First-principles data

formula	symmetry	system	functional	remark	result
Al2Ga3InSb6	Pmm2	-	GGA-PBEsol	-	formation energy from the elements -0.1 eV/atom
SnHf2Se6	P-3m1	+1.5% biaxial strain in the (0001) plane	optB88-vdW	-	energy difference ΔE with respect to the unstrained lattice 4.733 meV per atom; average in-plane stress (σ_xx + σ_yy)/2 (tensile > 0) 1.901 GPa
Mg2HgZnS4	P3m1	-	r²SCAN+D3(BJ)	without LO-TO splitting	highest phonon wavenumber at q = 0 (without LO–TO splitting) 393 cm-1
AuMo2C	R3m	-	HSE	-	atomic volume 14 Å3/atom
potassium metaphosphate	R3m	-	r²SCAN	-	conduction-band effective mass 0.64 m₀
RbCsGeCl4	I4mm	-1% uniaxial strain along [110]	HSE	-	theoretical energy band gap 2.3 eV
Cu2Ni3Y	P6/mmm	-0.75% biaxial strain in the (0001) plane	MACE-MPA-0 (machine-learned potential)	-	atomic volume 14 Å3/atom
TiV2MoO6	R3	-	r²SCAN+rVV10	doubtful: the gap is so narrow that the bands may be crossed or inverted	theoretical energy band gap 0.1 eV